Compound; Space group; System; Functional; Remark; Substitution energy [eV]
NbN; P-62m; Ti substituting for Nb (3-fold site), 1 in 18; r2SCAN+SOC; doubtful: it includes the strain energy of another functional's geometry; -0.9
L12 Pt3In; Pm-3m; Fe substituting for Pt, 1 in 24; hybrid DFT (HSE06); doubtful; -0.5
rhombohedral Rh4SiP; R-3m; As substitutional on P (AsP), 1 in 4; hybrid DFT (HSE06); -; 1.0
tetragonal Co4ScSb2; P42/mnm; Nb substitutional on Sc (NbSc), 1 in 4; optPBE-vdW; doubtful: it includes the strain energy of another functional's geometry; 2.0